Simulation summary

Q: What does HSE06+D3(BJ) give for Te₂SbAsCl₂ in Cm?
A: The bulk modulus B is 30 GPa.

Task: estimate the M06-SX result for ordered Sn₀.₅Si₆.₅Pb in P4̄2m ((001) biaxial strain, ε∥ = +2.4%, ε⊥ = 0).
Answer: theoretical band gap 0.3 eV

Task: estimate the HSEsol result for Zr₃GeP in Cmcm.
Answer: V/N 19 A^3/atom

Task: estimate the r²SCAN result for In3GaP4 in I-42m (on the lattice of In3GaAs4).
Answer: bulk modulus B 43 GPa

Q: What does MS0 give for UFe₄Si₄ in I4/m (remark: not the ground state)?
A: The DOS within ~0.2 eV of EF is 0.739 states/eV per atom, the spin polarization near EF is 50.95 % and the max. atomic spin moment ms is 1.841 μ_B.

Q: What does DD-r²SCANH give for titanium orthosilicate in I4₁/a (+4.5% strain applied along the [110] axis)?
A: The theoretical band gap is 4.1 eV.

Task: estimate the WC result for ordered Mg₀.₂₅Hg₀.₇₅Se in C2/m (remark: doubtful: it includes the strain energy of another functional's geometry).
Answer: formation enthalpy -0.5 eV per atom

Q: What does HSE give for CoCuAs in F4̄3m (remark: doubtful: a missing or small moment may come from starting with too little spin, or none)?
A: The DOS within ~0.2 eV of EF is 0.589 states/eV per atom and the average Fermi velocity is 6.848 10⁵ m/s.